Computed values

LuReB2 (No. 62) / r2SCAN / calculated density: 13.17 g/cc / E_hull (compound itself excluded from the hull): -10 meV per atom / cohesive energy Ec: 6.72 eV atom⁻¹ / D(EF): 0.11 per eV per atom
Ti3IrC2 (No. 194) / r2SCAN / calculated density: 8.39 g/cc / E_hull (compound itself excluded from the hull): 71 meV per atom / cohesive energy Ec: 6.97 eV atom⁻¹ / D(EF): 0.37 per eV per atom